With DFT (r2SCAN), we obtain for PbSi3CGe3 (Pmm2) a distance from C to its farthest first-shell neighbor of 1.899 Å.

Calculations on ordered ZnSe0.5S0.5 (P-4m2) (superlattice with a 2 + 2 repeat) with DFT (r2SCAN) yield a cell volume per atom of 21.1 Å3/atom.

With DFT (r2SCAN), we obtain for ordered Mg0.25Cd0.25Hg0.5S (Pm) a direction-averaged hole mass mh (harmonic mean) of 0.376 m_e, a maximum phonon frequency at Γ (simulation cell) of 335.4 cm^-1 and an excess enthalpy over a mechanical mixture of Pmc21 MgHgS2 and Pmc21 CdHgS2 of 2.007 meV per atom.

Calculations on Sr2YAgSe4 (P2/m) with DFT (r2SCAN) yield a cell volume per atom of 27.3 Å3/atom.

Calculations on Li3As (Fm-3m) with DFT-PBEsol yield a lowest zone-center optical phonon frequency (negative if imaginary) of 192.6 cm^-1.

With DFT-PBEsol, we obtain for ordered Na0.5Li1.5O (Pn-3m) an E_f of -1.58 eV atom⁻¹.

With hybrid DFT (HSE06), we obtain for ordered Ge0.125Si0.875 (I-42m) (+3% isotropic strain within the (001) plane) a computed Eg (direct) of 0.829 eV.

Calculations on ordered Nb0.75Ta0.25Mo (P4/mmm) with hybrid DFT (HSE06) yield an E_f of -0.15 eV atom⁻¹.